r²SCAN+rVV10 predicts that amorphous lanthanum zirconium oxynitride (La$_{0.5}$Zr$_{0.5}$O$_{1.167}$N$_{0.389}$) (remark: a learned potential made the glass) has a density of 5.828 g/cm3, a Young's modulus E of 96.8 GPa, a mean cation coordination number of 6.07, an avg. bond length of 2.328 Å and a formation energy E$_{f}$ of -3.14 eV atom⁻¹.
r²SCAN with HSE06's shift predicts that a-Ge–Te–Se (40 at.% Ge, 55 at.% Te and 5 at.% Se) (remark: a learned potential made the glass) has a refractive index at 1550 nm of 4.421.
r²SCAN+rVV10 gives a-As–Te–Se (5 at.% As, 20 at.% Te and 75 at.% Se) (remark: a learned potential made the glass) a density of 4.605 g/cm3, a Young's modulus E of 13.4 GPa, an average coordination number Z of 2.12, an avg. bond length of 2.471 Å and a formation energy E$_{f}$ of 0.0878 eV atom⁻¹.
r²SCAN with HSE06's shift predicts that a-Ge–As–Sb–Te (15 at.% Ge, 35 at.% As, 20 at.% Sb and 30 at.% Te) (remark: a learned potential made the glass; this method failed a lab check: Tauc gap, between like materials) has a computed Tauc gap of 0.633 eV.
r²SCAN+rVV10 gives a-SiSrO$_{x}$ (Si:Sr = 91:9) (remark: a learned potential made the glass) a density of 2.485 g/cm3, a Young's modulus E of 65.7 GPa, a mean cation coordination number of 4.19, an avg. bond length of 1.750 Å and a formation energy E$_{f}$ of -3.00 eV atom⁻¹.
r²SCAN+rVV10 gives amorphous C66H18B16 at 2.053 g/cm³ (remark: a learned potential made the glass) a Young's modulus E of 191 GPa, an average coordination number Z of 3.39, an avg. bond length of 1.503 Å, a formation energy E$_{f}$ of 0.325 eV atom⁻¹ and a pressure P of 3.7 GPa.
r²SCAN with HSE06's shift predicts that amorphous silicon-carbon-nitrogen (32 at.% Si, 30 at.% C and 38 at.% N, ρ = 3.120 g/cm³) (remark: a learned potential made the glass; this method failed a lab check: refractive index) has a refractive index at 633 nm of 2.396.
r²SCAN+rVV10 gives a-Si–Se–S (5 at.% Si, 58 at.% Se and 37 at.% S) (remark: a learned potential made the glass) a density of 3.324 g/cm3, a Young's modulus E of 11.6 GPa, an average coordination number Z of 2.10, an avg. bond length of 2.239 Å and a formation energy E$_{f}$ of 0.00645 eV atom⁻¹.